elpasolite (AlNaK2F6); PBE0; calculated E_g: 10.06 eV
Ce2SbAs (R-3m); r2SCAN+rVV10; ρ: 6.48 g/cm3; signed distance to the hull of all other phases (positive above): 18 meV atom⁻¹; crystal binding energy relative to isolated atoms: 5.16 eV per atom; density of states at the Fermi energy: 0.68 per eV per atom
KBaLuB2O6 (R3m); DFT (r2SCAN); ρ: 5.29 g/cm3; crystal binding energy relative to isolated atoms: 6.38 eV per atom
BiMg2GaS5 (P3m1); DD-RSH-CAM with spin-orbit coupling; calculated lowest direct band-to-band transition energy minus band gap in DD-RSH-CAM: 0.15 eV